Simulation summary

[r2SCAN with spin–orbit coupling] cubic Cs₂LiAlBr₆ (Fm3̄m, No. 225): valence split off energy = 0.29 eV, valence spin splitting = 0.00 meV, valence spin splitting coefficient α = 0.00 eV Å, conduction spin splitting = 0.00 meV, conduction spin splitting coefficient α = 0.00 eV Å
[r2SCAN] tetragonal ZrNiAs₂ (P4/nmm, No. 129): calculated band gap = 0.00 eV
[r2SCAN+rVV10] orthorhombic PbTe (Cmcm, No. 63): elastic constant (C44) = 12.2 GPa, elastic constant (C55) = 57.4 GPa, elastic constant (C66) = -0.2 GPa
[r2SCAN+U+rVV10] tetragonal Rb₃Mn₂I₂Cl₅ (I4/mmm, No. 139): hole mass (in the ab plane) = 4.6 m_e, hole mass (along c) = 2.2 m_e
[r2SCAN+U] CoTiF6 (C2/m): Neel temperature = 4.8 K, mean field temperature = 6.2 K, Curie Weiss temperature = -6.6 K, magnon bandwidth = 1.1 meV, fastest magnon speed = 0.78 km/s, slowest magnon speed = 0.60 km/s
[r2SCAN] tetragonal Ca₂LaSc (P4mm, No. 99): states at the Fermi level = 0.87 per eV per atom
[r2SCAN] monoclinic NiTi₂Te₄ (C2/m, No. 12): quadrupole coupling size (Ti) = 9.46 MHz, highest NQR line (Ti) = 1.96 MHz
[r2SCAN shifted to the HSE06 gap] orthorhombic KGdTe₂O₈ (Cmcm, No. 63): refractive index at long wavelengths = 1.91, electronic permittivity = 3.63, refractive index at 589 nm = 1.94, birefringence at long wavelengths = 0.052, birefringence at 589 nm = 0.063, Abbe number = 33